Simulation summary

## Mo7Cu [I4/mmm]
PET-OMat-S (machine-learned potential) results
B_0: 221 GPa

## ScPt2Ga7 [I4/mmm]
SevenNet-0 (machine-learned potential) results
B_0: 88 GPa

## MgZrZn [P4/nmm]
GGA-PBEsol results
B_0: 70 GPa

## Ba2PdS [R-3m], in the unit cell of Ba2PdSe
HSE results
B_0: 27 GPa

## NbRu2Li [Fm-3m], in the unit cell of NbRu2Zn
r²SCAN results
B_0: 168 GPa

## BaGe2Te3 [P-3m1]
PET-MAD-S 1.6 (machine-learned potential) results
B_0: 41 GPa

## Cu3AuZn [C2/c]
PET-OMat-S (machine-learned potential) results
B_0: 131 GPa

## PtCu2Al3 [P-3m1]
PET-OMat-S (machine-learned potential) results
B_0: 137 GPa

## Ga2AlNP2 [P3m1]
SevenNet-0 (machine-learned potential) results
B_0: 84 GPa

## FeSn2C6P6 [P-31m]
rVV10 results
B_0: 26 GPa

## ZnTe [F-43m]
DFT-LDA results
B_0: 56 GPa
observed: bulk modulus = 50.9 GPa

## Rh2Al3 [P-3m1]
HSE results
B_0: 163 GPa

## SrAu2GaAl [I-4m2]
MACE-MPA-0 (machine-learned potential) results
B_0: 61 GPa

## FeCoNi5 [R3m]
PET-OMat-S (machine-learned potential) results
B_0: 174 GPa

## Ba2Lu2O5 [P4/mmm]
GGA-PBEsol results
B_0: 105 GPa

## Ti2SiN [R-3m]
GGA-PBEsol results
B_0: 183 GPa

## Sc3Sb2Se [Immm]
PET-OMAD-S (machine-learned potential) results
B_0: 78 GPa

## SrY2H8 [P4/mmm]
r²SCAN results
B_0: 43 GPa

## NaLiRu2Se6 [C2]
MACE-MPA-0 (machine-learned potential) results
B_0: 34 GPa

## NiMo2Si2 [C2/m]
PET-OMat-S (machine-learned potential) results
B_0: 214 GPa

## BaLa2SnO6 [R-3]
WC results
B_0: 90 GPa

## Y2PbC [P6_3/mmc]
HSE results
B_0: 80 GPa

## Ti3Pd4Si4 [Immm]
MACE-MPA-0 (machine-learned potential) results
B_0: 151 GPa

## HfCo5 [Cmmm]
PET-OMat-S (machine-learned potential) results
B_0: 168 GPa

## SrRuSe3 [Pnma]
r²SCAN results
B_0: 66 GPa

## MnIrO4 [P2_1]
r2SCAN+D3(BJ) results
remark: doubtful
B_0: 70 GPa

## Cu2ZnTiS2Se2 [Aem2]
PET-OMat-S (machine-learned potential) results
B_0: 65 GPa

## Ca2ZnO3 [P-3m1]
rigid-ion Morse (force field) results
B_0: 131 GPa

## VRuFeIn [F-43m], in the unit cell of TaRuFeIn
r²SCAN results
remark: doubtful: the cells may be in different spin or electronic states, so their differences needn't come from the stated change
B_0: 141 GPa

## Eu2Zn2GeSn [P-6m2]
r²SCAN results
remark: doubtful: it relaxed to a cell whose proportions differ from the given one's by over 8%
B_0: 49 GPa

## Mo2IrAg2Pt3 [Pmm2]
GGA-PBEsol results
B_0: 258 GPa

## Cs2SnF6 [Fm-3m]
GGA-PBEsol results
B_0: 15 GPa